dangling bond of Ge3≡Ge• type near the Ge(001)/GeO2 interface, 1.5 Å into the Ge from interface 2, total charge -1, reaction: Ge-H → bare Ge + H in a nearby bond
functional: DFT-r2SCAN
remark: one path at one site in one model; the bonds that change differ from those named; the products have a lower arrangement; only H's modes are counted; not checked against measurements
ΔZPE of the forward barrier for H: -0.112 eV
change in forward barrier height due to zero-point energy, deuterated: -0.079 eV
ZPE(transition state) − ZPE(final state) for hydrogen: -0.103 eV
ΔZPE of the reverse barrier with deuterium: -0.073 eV
zero-point energy of the products minus that of the reactants, with hydrogen: -0.009 eV
change in reaction energy due to zero-point energy, deuterated: -0.006 eV

(101) twin-boundary diffusion of interstitial O in MnP-type NiSi
functional: DFT-r2SCAN
remark: not checked against measurements; some host atoms leave their sites in the lowest form
E_seg relative to the same defect in bulk NiSi (negative = bound): -1.93 eV

loss of one H atom from adsorbed CH3OH to the Mo(110) surface, leaving CH3O* and H*, at a CO precoverage of 7.1 per nm², supercell area of 1.12 nm²
functional: rev-vdW-DF2
remark: this method missed its lab check on clean surfaces' barriers; the barrier may be too high, as the path starts above the reactants' lowest state
activation energy from the adsorbed reactant: 0.56 eV
Ea,rev (from separately adsorbed products): 1.62 eV
coverage-induced shift of the transition-state energy from its clean-surface value, both relative to the gas phase: -0.02 eV

pristine Ti(0001), surface Ti atom (bonded to 9 Ti, and to C and Co of the adsorbate; 0.2 Å above the adsorbate-free surface's top heavy atom) beside the adsorbed product of the step CoCp(CO)2 → Co(C5H5)(CO)* + CO*, surface coverage 0.84 nm⁻²
functional: RPBE ΔSCF on r2SCAN+rVV10 geometries
remark: its lab check passed, but had no case like this; the product may have lower forms
binding energy of the Ti 2p3/2 photoemission line (zero at the Fermi level, calibrated using one measured line): 453.76 eV
Ti 2p3/2 core-level shift with respect to the substrate line: 0.02 eV

isolated slab of 6 cation layers cleaved from bulk brookite TiO2 parallel to (010), H2O adsorbed on both surfaces at 5 per 47 Å² each, indexed to lattice parameters 9.2, 5.4 and 5.1 Å
functional: one-shot HSE06 on r2SCAN+rVV10 orbitals and geometries
remark: the same calculation in r2SCAN+rVV10 missed its lab check
γ_surf (mean of both faces, relative to the crystal and free H2O at 0 K): -0.4 J/m^2
mean H2O uptake energy per molecule, relative to the adsorbate-free film (negative if downhill): -0.763 eV

cubic gallium arsenide, nitrogen–oxygen complex (N_As–O_As), 0 charge state, S = 1/2, symmetry close to Cs
functional: DD-PBE0 on HSE06 geometries
remark: this charge is never the stable one
combined contribution of all arsenic atoms to the net spin magnetisation: 0.30 electrons
combined contribution of all gallium atoms to the net spin magnetisation: 0.56 electrons
combined contribution of all nitrogen atoms to the net spin magnetisation: 0.08 electrons
combined contribution of all oxygen atoms to the net spin magnetisation: 0.05 electrons

monoclinic hafnium oxide (P21/c, no. 14), niobium–sulfur complex (Nb_Hf–S_O), charge 0, spin 1/2, on the O site with 3 Hf at a mean 2.08 Å, about C1 symmetry, nucleus: Hf with 6 O at 2.04 to 2.34 Å and 1 S at 2.38 Å, 4.41 Å from the atom with the most spin
functional: DFT-HSE06
remark: hardly checked against measurements for such a metal; the isotropic part lacks core polarization
¹⁷⁷Hf Fermi contact hyperfine interaction: 20.1 MHz
dipolar ¹⁷⁷Hf hyperfine coupling constant T (A∥ = a_iso + 2T): 1.26 MHz

CuAu-type InGaAs2, tin–vacancy complex (Sn_In–Va_In), chemically ordered alloy, most stable configuration at every charge state
functional: DFT-HSE06
remark: not checked against measurements
relaxation volume for q = -1, EF at the VBM: -26.9 Å3
relaxation volume in charge state -1 with the Fermi level at the conduction band minimum: -43.6 Å3
dΔE_f/dε for (001) in-plane biaxial strain (positive in tension), q = -1, εF = 0 at the VBM: 204 meV/%
min ∂E_form/∂ε for uniaxial stress along tetragonal [100], tension positive, minimum taken over orientations, charge state q = -1, εF = VBM: 58 meV/%
max. dE_f/dε over orientations (uniaxial stress ∥ [100], tetragonal cell, tensile ε > 0, q = -1, EF = E_VBM): 142 meV/%